First-principles data

At the r²SCAN level, a Pb<sub>Zr</sub> center (site 3 of 4) in HfZr<sub>4</sub>CN<sub>4</sub> (I4mm, no. 107) (1 in 20) shows a lattice constant a of 3.269 angstrom, a unit-cell parameter c of 23.16 angstrom, an average distance from the dopant site to its 6 nearest neighbors of 2.492 angstrom and a volume change per atom of 1.704 %.
According to MACE-MPA-0 (machine-learned potential), S substituting for N (site 1 of 3) in ZrTi7N8 (Cmmm) (1 in 16) has a ΔE<sub>sub</sub> of 1.95 eV.